DFT results

Crystal	System	Functional	Remark	Result
Si(100)-(2×1) with H-Si-Si-H surface dimers (one H per dimer atom)	reaction Si-H* + MoO2Br2 → Si-Br* + MoHO2Br, surface cell area 1.18 nm²	rev-vdW-DF2//r2SCAN+rVV10	r2SCAN+rVV10 missed its lab check on barriers	activation barrier from the adsorbed state 0.96 eV; apparent barrier (transition state vs. separated reactants) 0.55 eV
hydroxylated α-cristobalite SiO2(101) with 4.9 single silanols per nm²	reaction O-H* + SiMe3(NHSiMe3) → O-SiMe3* + SiMe3(NH2) (first ligand exchange), 1.63 nm² supercell	ωB97M-V//r2SCAN+rVV10 with a CCSD(T) cluster correction	r2SCAN+rVV10 missed its lab check on barriers	activation energy from the adsorbed state 0.82 eV; apparent activation energy (TS relative to the separated reactants) -0.09 eV; Eb,rev referenced to the adsorbed products 1.21 eV; ΔE‡_overall, largest rise from any state to a subsequent one, desorption step included 0.82 eV